First-principles data

Task: estimate the hybrid DFT (HSE06) result for orthorhombic Cs2AgVS4 [Fddd].
Answer: computed smallest valence-to-conduction band separation at the same k-point 2.60 eV

Q: What does DFT (r2SCAN) give for Sr4CaPd2Sb [I4/mcm] (no spin)?
A: The density is 4.64 g cm⁻³, the E_coh is 3.22 eV per atom and the N(EF) is 0.72 per eV per atom.

Task: estimate the r2SCAN+rVV10 result for chalcopyrite copper aluminum selenide.
Answer: elongation of the equilibrium crystal shape 1.23, flatness of the equilibrium crystal shape 1, area fraction of the dominant facet family in the Wulff shape 39 %, weighted surface energy of the Wulff shape 0.64 J/m^2, formation energy of a 5 nm nanoparticle -0.627 eV per atom and equilibrium morphology sphericity 0.92

Task: estimate the r2SCAN+rVV10 result for Sr4PbAs4 [P-43n].
Answer: formation energy -1.1 eV per atom

Task: estimate the r2SCAN+rVV10 result for Ni2TaGa [Fm-3m].
Answer: shear modulus G 54 GPa and tensile modulus 149 GPa

Task: estimate the RPBE result for a (110) slab of cubic Ni2ZnSb [Fm-3m].
Answer: DFT-RPBE adsorption energy E_ads of N 1.18 eV

Task: estimate the DFT (r2SCAN) result for the (110) surface of Mo3Al2N [P4132].
Answer: work function Φ 4.4 eV

Task: estimate the DFT (r2SCAN) result for a (11-29) slab of rhombohedral Sr2Mg7 [R-3m].
Answer: surface energy γ 0.7 J/m^2